DFT results

Task: estimate the optB88-vdW//rev-vdW-DF2 result for an ethylcyclopentadienyl (EtCp) adlayer on Ir(100) (1.86 nm² cell) (remark: not checked against measurements; a forced packing, past saturation).
Answer: E_f per adsorbate at 3.2 nm⁻² (average, referenced to CH4(g) and H2(g)) 4.89 eV and E_f per adsorbate at 3.8 nm⁻² (average, referenced to CH4(g) and H2(g)) 5.40 eV

Task: estimate the rev-vdW-DF2 result for an adlayer of acac on Al/Cu-terminated η2-CuAl(001) (axes b < c < a) (1.23 nm² cell, acac: acetylacetonate) (remark: not checked against measurements).
Answer: Ē_f per adsorbate (θ = 0.8 nm⁻², zero of energy: CH4(g), H2O(g), H2(g)) 2.93 eV, Ē_f per adsorbate (θ = 1.6 nm⁻², zero of energy: CH4(g), H2O(g), H2(g)) 2.94 eV, Ē_f per adsorbate (θ = 2.4 nm⁻², zero of energy: CH4(g), H2O(g), H2(g)) 2.94 eV, Ē_f per adsorbate (θ = 3.2 nm⁻², zero of energy: CH4(g), H2O(g), H2(g)) 3.11 eV and Ē_f per adsorbate (θ = 4.1 nm⁻², zero of energy: CH4(g), H2O(g), H2(g)) 3.50 eV

Q: What does rev-vdW-DF2 give for an adsorbate layer of CH3C on NiAl(100) with Al termination (1.0 nm² cell) (remark: not checked against measurements; the surface itself rearranges)?
A: The E_f per adsorbate at 9.0 nm⁻² (average, referenced to CH4(g) and H2(g)) is 2.18 eV.

Task: estimate the optB88-vdW//rev-vdW-DF2 result for an adlayer of CuCp on Al/Cu-terminated θ-CuAl2(101) (1.41 nm² cell) (remark: not checked against measurements; at best metastable in rev-vdW-DF2).
Answer: mean formation energy per adsorbate at 2.8 per nm², against Cu(s), CH4(g) and H2(g) 5.25 eV

Task: estimate the r2SCAN+rVV10//rev-vdW-DF2 result for an adsorbate layer of CH3C on Ni2Al3(10-11) with Al termination (1.21 nm² cell) (remark: not checked against measurements; the surface itself rearranges).
Answer: E_f per adsorbate at 9.1 nm⁻² (average, referenced to CH4(g) and H2(g)) 2.33 eV

Q: What does rev-vdW-DF2 give for an adlayer of TiCp on Si/Ti-terminated Ti5Si3(0001) (1.44 nm² cell) (remark: not checked against measurements)?
A: The mean formation energy per adsorbate at 2.1 per nm², against Ti(s), CH4(g) and H2(g) is 3.21 eV and the mean formation energy per adsorbate at 3.5 per nm², against Ti(s), CH4(g) and H2(g) is 3.70 eV.